According to DFT-r2SCAN, Al self-diffusion along the Σ7 (321)[-111] symmetric tilt grain boundary in fcc Al (remark: this method missed its lab check) has a formation energy of the Al vacancy of 0.35 eV and a formation energy of the Al self-interstitial of 0.42 eV.